First-principles data

Cd2Hg2S3Se (P3m1)
functional: HSE06
calculated smallest direct gap: 0.853 eV